First-principles data

r2SCAN+rVV10 run on BaLiSb (space group P6₃/mmc) finished: density = 4.66 g/cm3, ΔE vs. competing phases = -69 meV per atom, E_coh per atom = 3.36 eV per atom
r2SCAN+U run on Na2CoGeO4 (space group Pc) finished: density = 3.75 g/cm3, ΔE vs. competing phases = -14 meV per atom
r2SCAN run on Bi₃SbO₇ (space group P-1) finished: density = 8.64 g/cm3, ΔE vs. competing phases = -14 meV per atom, E_coh per atom = 4.05 eV per atom
r2SCAN run on BaLi₂S₂ (space group P-3m1) finished: density = 3.14 g/cm3, ΔE vs. competing phases = 52 meV per atom, E_coh per atom = 4.05 eV per atom
r2SCAN run on Hf₂NaN₃ (space group P-3m1) finished: density = 9.28 g/cm3, ΔE vs. competing phases = -146 meV per atom, E_coh per atom = 6.36 eV per atom
r2SCAN run on In₂AuPd (space group P-3m1) finished: density = 10.40 g/cm3, ΔE vs. competing phases = 13 meV per atom, E_coh per atom = 3.48 eV per atom, density of states at the Fermi energy = 0.39 per eV per atom
r2SCAN run on Zn₇Cd₈ReSi₁₆P₃₂ (space group C2) finished: density = 3.86 g/cm3, ΔE vs. competing phases = 55 meV per atom, E_coh per atom = 3.56 eV per atom
r2SCANh run on Mg₃₂Si₁₅B (space group Im-3m) finished: density = 2.01 g/cm3, ΔE vs. competing phases = 34 meV per atom